DFT results

Crystal & Symmetry & measured & Theory & Remark & Result \\
\hline
La$_3$Ir$_8$Sn & R3m & - & DFT-r2SCAN & - & ω$_p$ 2.37 eV; v$_F$,rms 2.01 ×10⁵ m/s; product of electrical resistivity ρ and carrier mean free path λ 19.1 ×10⁻¹⁶ Ω m²; lowest Drude plasma frequency 2.31 eV; maximum plasma frequency 2.40 eV; resistivity–mean free path product along the best axis 18.6 ×10⁻¹⁶ Ω m² \\
Rb2B2S7 & C2/c & - & r2SCAN+rVV10 shifted to the HSE06 gap & - & optical absorption edge at 1 μm⁻¹ (direct transitions only) 3.98 eV; theoretical absorption edge offset above E$_g$ 0.15 eV; optical absorption edge at 10 μm⁻¹ (direct transitions only) 4.48 eV; absorption coefficient at 589 nm from direct transitions 0.00 per μm; ideal solar cell efficiency η (thickness L = 0.5 μm, direct absorption) 0.0 % \\
Sr$_2$MnAlO$_6$ & Fm$\bar{3}$m & - & DFT-HSE06 & - & theoretical bandgap E$_g$ for a single spin orientation 3.27 eV \\
C2H5ClN6PbS & P21/c & - & r2SCAN+rVV10 & - & energy above the convex hull 268 meV atom⁻¹; cohesion energy 4.09 eV per atom; crystallographic density D$_x$ 3.36 g/cc; E$_{form}$ (SOC) -0.111 eV per atom \\
LiMnNiGe & F$\bar{4}$3m & - & DFT-r2SCAN & - & ω$_p$ 5.33 eV; v$_F$,rms 8.88 ×10⁵ m/s; product of electrical resistivity ρ and carrier mean free path λ 15.4 ×10⁻¹⁶ Ω m²; degree of spin polarization of the current 100 % \\
o-TmMnO$_3$ & - & - & r2SCAN+U & - & minimum Mn–O interatomic distance 1.91 Å; minimum Tm–O interatomic distance 2.19 Å \\
EuSn & Cmcm & - & DFT-r2SCAN & - & abs(m$_{spin}$) on Eu (SOC) 6.86 μB; net spin moment with SOC 7.13 μB per formula unit \\
Na$_3$Mn$_2$ZrSe$_6$ & C2/m & - & DFT-r2SCAN & - & mean Bader effective charge Q$_B$ of Na 0.85 e; mean Bader effective charge Q$_B$ of Mn 1.22 e; mean Bader effective charge Q$_B$ of Zr 2.10 e; mean Bader effective charge Q$_B$ of Se -1.18 e \\
Rh4TmB4 & #137 & - & DFT-r2SCAN & - & ρ × λ (worst axis) 15.6 ×10⁻¹⁶ Ω m² \\
K2PuS3 & C2/m & - & r2SCAN+rVV10 & - & a-axis electron effective mass 5.4 m_0; effective mass of electrons along the crystallographic b axis 20 m_0 \\
RhPdZnGa & P4mm & - & DFT-r2SCAN & - & width of the photon-energy range with hyperbolic dispersion 0.00 eV; mean imaginary dielectric constant ε₂ due to interband transitions at wavelengths of 800 to 2500 nm 23 \\
Ca$_2$TiO$_4$ & Fddd & - & DFT-r2SCAN & - & elastic modulus c$_{11}$ 158 GPa; elastic modulus c$_{12}$ 46.1 GPa; elastic modulus c$_{13}$ 65.9 GPa; elastic modulus c$_{22}$ 178 GPa; elastic modulus c$_{23}$ 42.9 GPa; elastic modulus c$_{33}$ 227 GPa \\
La$_3$Sb$_2$Te & P$\bar{3}$m1 & - & r2SCAN+rVV10 & - & optical reflectivity R at 450 nm 35 %; optical reflectivity R at 550 nm 35 %; optical reflectivity R at 633 nm 33 %; optical reflectivity R at 650 nm 33 % \\
LuBiCd$_2$O$_6$ & R$\bar{3}$ & - & DFT-r2SCAN & - & average electron effective mass 0.24 m_0 \\
Ag$_3$GeBr$_2$F$_6$ & C2/m & - & DFT-r2SCAN & - & net magnetization 0.043 T; degree of spin polarisation at the Fermi energy -49 % \\
RbSH & P2$_1$/m & - & GW (G₀W₀@r2SCAN) & - & theoretical E$_g$ (direct) 5.83 eV; quasiparticle renormalization factor Z at the VBM 0.79; Z$_{CBM}$ 0.85; bandgap calculated with spin–orbit coupling (SOC) 5.81 eV; theoretical minimum vertical band gap in the presence of SOC 5.81 eV \\
BaCr$_2$AsO$_{10}$ & P$\bar{1}$ & - & DFT-r2SCAN & - & heat of formation -1.83 eV per atom \\
C$_{19}$H$_{12}$O$_2$S & P$\bar{1}$ & - & r2SCAN+rVV10 & - & 3p orbital population per S atom (occupied states) 3.8; S 3p-band center vs. VBM (occupied states) -3.89 eV \\
Ti$_2$TaB$_6$ & P6/mmm & - & DFT-r2SCAN & - & Ti-site V$_{zz}$ 1.66 ×10²¹ V/m²; asymmetry parameter of the electric field gradient at Ti 0.00; size of the Ti NMR quadrupolar coupling C$_Q$ 9.94 MHz; highest Ti NQR frequency 2.13 MHz; Ta-site V$_{zz}$ 11.2 ×10²¹ V/m²; asymmetry parameter of the electric field gradient at Ta 0.00 \\
Y$_6$AlSe$_3$ & P2$_1$/m & - & r2SCAN+rVV10 & - & net spin moment 0.00 μB per atom \\
Ti6WFe5 & Immm & - & DFT-r2SCAN & - & net magnetization 0.22 T; degree of spin polarisation at the Fermi energy -35 % \\
KSrB5O9 & P21/c & - & DFT-r2SCAN & - & elastic modulus c$_{46}$ 1.5 GPa \\
K3AuGe4 & Pmmn & - & DFT-r2SCAN & - & heat of formation -0.32 eV per atom \\
V$_5$C$_2$ & C2/c & - & DFT-r2SCAN & - & ω$_p$ 2.11 eV; v$_F$,rms 2.24 ×10⁵ m/s; product of electrical resistivity ρ and carrier mean free path λ 26.1 ×10⁻¹⁶ Ω m²; lowest Drude plasma frequency 1.64 eV; maximum plasma frequency 2.66 eV; resistivity–mean free path product along the best axis 17.7 ×10⁻¹⁶ Ω m² \\
Zr5ZnGe3 & P63/mcm & - & DFT-r2SCAN & - & minimum Zr–Zn interatomic distance 2.70 Å; minimum Zr–Ge interatomic distance 2.82 Å; NN Zr–Zr separation 2.85 Å \\
Ba2ZnGa7 & P-4m2 & - & DFT-r2SCAN & - & absorptive part of the interband relative permittivity at 0.5 eV 74; absorptive part of the interband relative permittivity at 0.75 eV 36; absorptive part of the interband relative permittivity at 1 eV 25; absorptive part of the interband relative permittivity at 1.25 eV 20; absorptive part of the interband relative permittivity at 1.5 eV 20; absorptive part of the interband relative permittivity at 2 eV 28 \\
pyrargyrite Ag3SbS3 & R3c & density 5.9 g/cm³ (pyrargyrite) & r2SCAN+rVV10 & - & G 6.7 GPa; E 19.0 GPa; Poisson coefficient 0.41; crystallographic density D$_x$ 5.86 g/cc; incompressibility K 35.6 GPa; Ranganathan–Ostoja-Starzewski anisotropy index 3.1 \\
BaSrGdSbO$_6$ & P$\bar{1}$ & - & r2SCAN shifted to the HSE06 gap & - & principal refractive index at 589 nm (32° from a) 1.95; refractive index at 589 nm nearly normal to the ab plane 1.95; real part of the refractive index at 589 nm with the electric field 33° off the b axis 1.97 \\
LaScTe2 & R3m & - & r2SCAN+rVV10 & - & minimum Sc–Te interatomic distance 2.89 Å; minimum La–Te interatomic distance 3.21 Å \\
Zn$_3$Ga$_2$Se$_6$ & R3 & - & DFT-r2SCAN & - & heat of formation -0.78 eV per atom \\
pyrochlore Pr$_2$Zr$_2$O$_7$ & - & - & GW (G₀W₀@r2SCAN) & 4f levels left out & theoretical band-gap energy 5.75 eV \\
TaFePt$_6$ & P4/mmm & - & DFT-r2SCAN & - & NN Pt–Pt separation 2.77 Å; minimum Ta–Pt interatomic distance 2.77 Å; minimum Fe–Pt interatomic distance 2.78 Å \\